When a neutral Hf antisite on the Zr site in ZrHf3N4 in No. 221 (relative to the pure elements, supercell of 32 atoms) is calculated with PBEsol (remark: doubtful), the defect formation energy is 0.07 eV.

When a Sb-for-Co substitution in SnCoNa2O4 in No. 12 (1 out of 4) is calculated with PBE, the net magnetic moment of the simulation cell (spin only) is 8 μ_B and the max. atomic spin moment m_s is 2.303 μ_B.